Computed values

Compound; Space group; Case; Method; Remark; Result
free-standing (101) slab of tetragonal (P42/nmc) HfO2 with 5 cation layers; -; clean surfaces, biaxial strain ε = -3%, indices of the 3.6 × 3.6 × 5.2 Å bulk cell; r2SCAN+rVV10; not checked against measurements; "distance between cation planes 1 and 2, counting inward from the surface (average of top and bottom faces) 2.987 Å; distance between cation planes 2 and 3, counting inward from the surface (average of top and bottom faces) 3.057 Å"
gaseous SiEt(NMe2)3; -; name: tris(dimethylamino)(ethyl)silane; ωB97X-D3(BJ); -; E_ZPE 8.632 eV
amorphous HfO2 on amorphous InGaZn4O7; -; "O atom (bonded to 4 Hf at 2.05 to 2.63 Å; 1.7 Å into the amorphous HfO2 from the interface) in a stack"; hybrid DFT (HSE06); one small model of the interface; IAO-derived net atomic charge q(O) in the ground state -0.78 e
amorphous mixed oxide of indium, gallium and zinc in the atomic proportions 1:1:4; -; In atom (bonded to 5 O at 2.05 to 2.23 Å), undefected host, quenched structure no. 3; r2SCAN with semicore states; "such values missed their lab check, which had only other elements; a learned potential made the glass; the sign means little, as η is near 1"; nuclear quadrupole interaction constant C_Q(¹¹⁵In) 278 MHz
H-covered Cu(110) at a coverage of 16.7 H atoms/nm², starting from the clean surface; -; reaction H(g) → H(surface), A = 0.72 nm² per surface cell; RPBE//r2SCAN+rVV10; "r2SCAN+rVV10 missed its lab check; a rebuilt layer, which a real surface needn't reach"; avg. reaction energy, zero to current coverage -2.24 eV
gaseous ReO3H⁺; -; doublet, rearranged, cation of: hydridotrioxorhenium; ωB97X-D3(BJ); -; "smallest Re–O separation 1.657 Å; Re–H distance 2.667 Å"
an O vacancy near the interface of amorphous HfO2 on amorphous In3GaZn2O8; -; 2.5 Å into the amorphous In3GaZn2O8 from interface 1, at a site bonded to 3 In + 1 Zn; hybrid DFT (HSE06); "one site in one model; shallow levels aren't counted; a lower structure may be missing"; equilibrium charge state over the entire bandgap of amorphous In3GaZn2O8 2 e
decomposition of adsorbed MoO(HCl)(NH2) to adsorbed MoO(NH2) and HCl over the Mo/N-terminated (001) surface of β-Mo2N; -; -; r2SCAN+rVV10//rev-vdW-DF2; this method puts whole depositions too far uphill; ΔE of reaction with adsorbates at infinite separation -0.89 eV
reaction Ti(N(CH3)2)3Cp(g) + 4 AlH3(N(CH3)3)(g) → Al3Ti(s) + AlCp(g) + 4 N(CH3)3(g) + 3 HN(CH3)2(g) + 9/2 H2(g); -; -; CCSD(T) with measured sublimation enthalpies and rev-vdW-DF2's formation energy of the solid; -; Δ_rH(298 K) 2.11 eV
Mo (110), bare; -; inhibitor layer of trimethylamine (bound by NMe3 → C3H8N* + ½ H2), surface cell area 1.54 nm², 0.7 molecules nm⁻²; r2SCAN+rVV10; its electronic state is in doubt; "mean carbon-molybdenum bond length to the surface 2.43 Å; mean nitrogen-molybdenum bond length to the surface 2.23 Å; mean Bader charge summed over the atoms of a molecule's largest adsorbed fragment -0.47 e; change in surface dipole moment per simulation cell from the uninhibited surface (positive when its positive end faces outward) 0.62 e Å"
a-SiO2 (4.1 OH/nm²); -; "reaction [C5H9O2]* + Mo(CO)6 → [C5H9O2]Mo(CO)5* + CO at a full inhibitor layer of pivalic acid (bound by tBuCOOH + OH* → C5H9O2* + H2O; 2.8 per nm²), less one molecule per cell,, A = 1.45 nm², P = 10 Pa"; transition-state theory on HSE06-D3(BJ)//r2SCAN+rVV10; "not checked against measurements; an unconfirmed saddle; one patch of a glass that a learned potential made; the separated products may be too high; the slab has a lower form; with estimated vibrations"; "lg(r_net / s⁻¹) per site, competing pathways excluded, T = 150 °C -8.0; lg(r_net / s⁻¹) per site, competing pathways excluded, T = 250 °C -6.5; lg(r_net / s⁻¹) per site, competing pathways excluded, T = 350 °C -5.4"
diamond cubic silicon; -; point defect O_Si, charge q = 0, off-site relaxation of O, quasi-interstitial beside the vacant site; DFT (r2SCAN); -; O displacement from the ideal lattice site 1.08 Å
surface step CH3CHC(O)CHCHCHCH* + O* → CH2CHC(O)CHCHCHCH* + OH* on the (111) face of nickel; -; -; rev-vdW-DF2; "this method missed its lab check; close to its periodic image, so may depend on the cell's size"; activation energy relative to the separately adsorbed reactants 1.16 eV
perovskite-type SrTiO3 in which zirconium replaces 5 of the titanium atoms in 8 formula units; -; P1, one SQS, σ_ij = 0, pseudocubic frame with a ≤ b ≤ c; PBEsol on r2SCAN+rVV10 geometries; not checked against measurements; "average zirconium Born charge along a 6.07 e; average Z*_bb(Zr) 6.07 e; average dynamical effective charge of zirconium in the c direction 6.27 e; average oxygen Born charge along a -2.84 e; average Z*_bb(O) -2.85 e; average dynamical effective charge of oxygen in the c direction -2.93 e"
neutral Fe atom interacting with a neutral Te atom in vacuum; -; state: lowest found, energy reference: free atoms; scalar-relativistic Hartree-Fock; not checked against measurements; pair interaction energy at an interatomic distance of 2.2 Å 0.200 eV
am-InGaZnO4; -; O atom (bonded to 1 In, 1 Ga and 2 Zn at 1.89 to 2.30 Å), undefected host, quenched structure no. 3; r2SCAN with semicore states; "such values missed their lab check; a learned potential made the glass"; ¹⁷O quadrupolar coupling constant C_Q 3.03 MHz
Nb; Im-3m; Mo migration by the vacancy mechanism, path: the lowest for long-range travel, on Nb's site, paired with a vacancy of Nb; DFT (r2SCAN); "a rival form or path lies close; an unconfirmed saddle; the same calculation in PBEsol missed its lab check"; "activation volume for migration (positive when the barrier increases with pressure) -0.2 Å3; biaxial strain sensitivity of the activation energy for migration, (110) plane, tension positive, signed minimum over orientations -63 meV/%; rate of change of the diffusion barrier with equibiaxial tensile strain in the (110) plane, highest value over orientations 65 meV/%; slope of the hopping barrier versus tensile strain for uniaxial loading along [100] 1 meV/%"
the 180° domain wall on (010) in polar orthorhombic (Pca21) Hf0.964La0.018Ta0.018O2; -; with the tetragonal pattern reversed and the polar layers in register, which is locally Pbca, one random arrangement of 168 sites; r2SCAN+rVV10; -; "single-domain lattice constant a 5.238 Å; lattice constant b (of a single domain) 5.031 Å; unit-cell parameter c in the single-domain state 5.053 Å"
sandwich of non-crystalline HfO2 between TiN(001) slabs (oxygen content raised by 5.2 atoms per nm²); -; "N atom (bonded to 1 N at 1.34 Å and 3 Ti at 1.95 to 2.03 Å; 2.7 Å from the defect's centre; in the electrode's outer plane) at interstitial O (2.3 Å into the electrode from the electrode's outer plane) in a stack"; r2SCAN ΔSCF; "atoms' shifts narrowly missed their lab check; one small model of the interface; the stack has a lower, rebuilt form; includes a wider rearrangement of the stack"; "binding energy of the nitrogen 1s core level from the Fermi energy, calibrated using one experimental line 397.34 eV; N 1s binding energy shift with respect to the average peak position within the electrode without the defect 0.06 eV"
rhombohedral aluminum fluoride; -; point defect C_Al; hybrid DFT (HSE06); "a charge may not be stable; the host's gap may be too narrow; this method missed its lab check"; "(+1/0) defect level above the top of the valence band 6.29 eV; (+1/0) defect level below the bottom of the conduction band 4.24 eV; (0/−1) defect level above the top of the valence band 6.40 eV; (0/−1) defect level below the bottom of the conduction band 4.13 eV"
amorphous In-Zn oxide (In:Zn = 1:3); -; Zn atom (bonded to 5 O at 1.92 to 2.17 Å), defect-free, quenched sample 3; r2SCAN with semicore states; "such values missed their lab check; a learned potential made the glass"; ⁶⁷Zn quadrupolar coupling constant C_Q -10.1 MHz
surface decomposition of C2H5* to C2H4* + H* on the Si termination of NbSi2(10-12); -; -; optB88-vdW//rev-vdW-DF2; "the same calculation in rev-vdW-DF2 missed its lab check; the barrier may be too low, as DFT didn't follow the whole path"; activation energy from the adsorbed reactant 1.49 eV
gas-phase dissociative ionization e⁻ + Ge(NMe2) → Ge + NMe2⁺ + 2 e⁻; -; -; ωB97M-V//ωB97X-D3(BJ); "not checked against measurements; an atom's spin-orbit lowering may be too small; a ground state's spin is unsure; the ion is taken intact, though it has a lower isomer"; 0 K thermochemical limit for the reaction 11.95 eV
CF4 adsorbed on bare cubic TaN(100), distorted; -; coverage 0.65 per nm², reacted: split into CF2 (on Ta) and 2 × F (on Ta), 2 C-F bonds opened; r2SCAN+rVV10; "this method missed its lab check; the thin slab distorts; the surface is metastable, as it has a lower form; other products may be lower"; reactive chemisorption energy, gas-phase reference (negative = exothermic) -4.44 eV
gas-phase reaction Al(CH2CHCH2)I2 → AlI + CH2CHCH2I; -; -; CCSD(T)//PBE0-D3(BJ); not checked against measurements; ΔH_r(T = 298 K) 247.4 kJ/mol
first transition state for In–O bond cleavage in In(OH)2(H2O)-OIn(OH)2(H2O) (In2O3 cluster model) by HF in water; -; "3 further explicit waters, etchant at 1 mol/L, a path on which the metal first binds the new group; at this point: In-F forms"; B3LYP-D4/C-PCM; -; "In(central)–O(leaving) bond length 2.129 Å; magnitude of the unstable-mode frequency 92 1/cm; forming In–F bond distance 2.847 Å; bond angle between the attacking and departing groups 86 degrees"
monoclinic gallium oxide; -; V_Ga–F_O pair, charge 0, spin 1, on the Ga site with 4 O at a mean 1.84 Å and the O site with 3 Ga at a mean 1.91 Å, about C1 symmetry, nucleus: Ga with 6 O at 1.92 to 2.10 Å, 1.98 Å from the atom with the most spin, mean of 2 alike; hybrid DFT (HSE06); -; "C_Q(⁶⁹Ga) 11.8 MHz; asymmetry parameter η 0.27; net unpaired spin inside the atomic Voronoi polyhedron -0.007 electrons; local s-channel spin population (PAW-sphere projection) -0.005 electrons; N_p↑ − N_p↓ in the atom's PAW sphere -0.008 electrons; d-orbital spin population in the atom's PAW sphere 0.001 electrons"
step BCl* + H* → HCl* + B* on the (0001) facet of Ru; -; -; optB88-vdW//rev-vdW-DF2; not checked against measurements; ΔE of reaction with adsorbates at infinite separation 1.64 eV
Mg/Zr co-substituted wurtzite AlN with cation-site fractions of 16.7% Mg and 16.7% Zr; -; (0001)-oriented film at +1% biaxial strain, single Al32Mg8Zr8N48 special quasirandom structure; r2SCAN+rVV10; -; "effective number of nearest neighbors of N 3.8; average length of bonds to N 1.951 Å"
amorphous mixed oxide of indium, gallium and zinc in the atomic proportions 2:1:2; -; O atom (neighbours Ga at 1.85 Å (which has 4 O), Ga at 1.92 Å (5 O), Zn at 1.99 Å (4 O)), undefected host, quenched structure no. 3; DFT (r2SCAN); "not checked against measurements; a learned potential made the glass"; O 1s binding energy shift without final-state effects, relative to the O average in the defect-free film -0.09 eV
wurtzite Al0.83Sc0.17N alloyed with Y at 16.7% of the cation sites; -; zero external stress, random alloy modelled by one Al32Sc8Y8N48 SQS; DFT (r2SCAN); the same calculation in r2SCAN+rVV10 missed its lab check; kt2 (electromechanical coupling) 15.4 %
unimolecular decomposition of the isolated Fe(CO)3(N2) cation to Fe(CO)3 + N2⁺; -; -; ωB97M-V//ωB97X-D3(BJ); "not checked against measurements; far from the other functionals; a ground state's spin is unsure"; dissociation energy at 0 K 10.00 eV